{"formula": "ZrBiSe", "sg": "Immm", "xc": "MS-PBEl", "computed band gap Eg [eV]": 0.00}
{"formula": "K3ScCl6", "sg": "R-3, No. 148", "case": "+1.6% uniaxial strain along [0001]", "xc": "HSE06", "computed band gap Eg [eV]": 5.84}
{"formula": "MgCdBe4Te6", "sg": "P3m1, No. 156", "xc": "HSE06", "computed band gap Eg [eV]": 2.14}
{"formula": "YInCO", "sg": "R-3m", "xc": "HSE06", "computed band gap Eg [eV]": 1.33}
{"formula": "SiC", "sg": "P-6m2, No. 187", "case": "-3% uniaxial strain along [0001]", "xc": "HSE06", "computed band gap Eg [eV]": 2.46, "observed": "unstrained SiC (6H, P63mc): band gap 3.02 eV (298 K)"}
{"formula": "BaNiZn", "sg": "P-6m2, No. 187", "xc": "SG4", "computed band gap Eg [eV]": 0.00}
{"formula": "α-MgCl2", "sg": "R-3m, No. 166", "case": "+5.4% shear strain between [1-100] and [11-20]", "xc": "HSE06+D3", "computed band gap Eg [eV]": 7.00, "observed": "unstrained MgCl2 (R-3m): band gap 9.2 eV"}
{"formula": "NaZr2BiTe2", "sg": "R-3m, No. 166", "case": "at 1.5 GPa", "xc": "rMS-RPBEl", "computed band gap Eg [eV]": 0.00}
{"formula": "MgScAlO4", "sg": "R3m, No. 160", "xc": "DD-PBE0", "computed band gap Eg [eV]": 7.03}
{"formula": "V2Al", "sg": "Cmcm", "case": "+3% biaxial strain in the (010) plane, other dimensions held", "xc": "HSE06", "computed band gap Eg [eV]": 0.00}
{"formula": "SrCaZnN2", "sg": "I4mm, No. 107", "xc": "HSE06", "computed band gap Eg [eV]": 1.70}
{"formula": "HfV2InC", "sg": "P4/mmm, No. 123", "xc": "HSE06", "computed band gap Eg [eV]": 0.00}
{"formula": "Ti6Al2As", "sg": "P-62m, No. 189", "case": "on the lattice of Ti6Ga2As", "xc": "HSE06", "computed band gap Eg [eV]": 0.00}
{"formula": "Ge2Ga2Se5", "sg": "R3m, No. 160", "xc": "HSE06", "computed band gap Eg [eV]": 0.00}
{"formula": "Si3Ge2Sn", "sg": "I-4m2, No. 119", "case": "at 2 GPa", "xc": "TM", "remark": "doubtful: the gap is so narrow that the bands may be crossed or inverted", "computed band gap Eg [eV]": 0.11}
{"formula": "MgZrIrCo", "sg": "F-43m, No. 216", "case": "+1.5% biaxial strain in the (110) plane", "xc": "PBEsol", "computed band gap Eg [eV]": 0.00}
{"formula": "NiAu", "sg": "R-3m", "xc": "PBEsol+DMFT", "computed band gap Eg [eV]": 0.00}
{"formula": "KRbTl2O2", "sg": "Cm, No. 8", "case": "-2.4% biaxial strain in the (010) plane", "xc": "TPSSh", "computed band gap Eg [eV]": 1.84}
{"formula": "Ti2CoAl3", "sg": "R-3m, No. 166", "xc": "PBEsol", "computed band gap Eg [eV]": 0.00}
{"formula": "BaYTe2", "sg": "R-3m", "xc": "PBEsol", "computed band gap Eg [eV]": 0.00}
{"formula": "CdSn", "sg": "Pm-3m, No. 221", "case": "on the lattice of InSn", "xc": "HSE06", "computed band gap Eg [eV]": 0.00}
{"formula": "B4N2PAs", "sg": "R3m, No. 160", "case": "+2.4% uniaxial strain along [11-20], other dimensions held", "xc": "HSE06", "computed band gap Eg [eV]": 0.67}
{"formula": "NiRhAl2", "sg": "Fm-3m, No. 225", "xc": "PBEsol", "computed band gap Eg [eV]": 0.00}
{"formula": "GaAlTe2Se", "sg": "Cm, No. 8", "xc": "HSE06", "computed band gap Eg [eV]": 0.67}
{"formula": "Ag2CoSnS4", "sg": "I-42m", "case": "+1.6% biaxial strain in the (100) plane", "xc": "HISS", "computed band gap Eg [eV]": 2.15}
{"formula": "Zn2InHgAl2", "sg": "P4mm, No. 99", "xc": "LDA", "computed band gap Eg [eV]": 0.00}
{"formula": "Y2IrSi", "sg": "Amm2", "case": "-2% uniaxial strain along [001]", "xc": "HSE06", "computed band gap Eg [eV]": 0.00}
{"formula": "Sr2PdPtBi2", "sg": "Pc, No. 7", "xc": "HSE06", "computed band gap Eg [eV]": 0.00}
{"formula": "Mg2Cd3S4Se", "sg": "Imm2, No. 44", "xc": "DD-r²SCANH", "computed band gap Eg [eV]": 3.33}
{"formula": "CoGa2Se4", "sg": "I-42m, No. 121", "xc": "r²SCAN+rVV10", "computed band gap Eg [eV]": 1.26}
{"formula": "NbAl2Mn3", "sg": "P4/mmm, No. 123", "xc": "HSE06", "computed band gap Eg [eV]": 0.00}
{"formula": "Rb2NaCaF6", "sg": "Fm-3m, No. 225", "xc": "LDA", "remark": "doubtful: a missing or small moment may come from starting with too little spin, or none", "computed band gap Eg [eV]": 0.00}